First-principles data

rock-salt TaC, substitutional iron impurity at the tantalum site (FeTa) by RPBE (remark: not checked against measurements) => isotropic principal value of the elastic dipole (positive if it expands the crystal) -3.7 eV